Computed values

[GGA-PBEsol] TlBiTe2 (R-3m): lattice constant a = 4.500 Å, c-axis length = 23.100 Å; vs experiment: a = 4.509, c = 23.13 Å (F5_1)
[r²SCAN] Ba2B10O17 (P-1): lattice constant a = 6.731 Å, length of lattice vector b = 9.927 Å, c-axis length = 10.104 Å, α = 76.13 °, β = 82.76 °, lattice angle γ = 72.89 °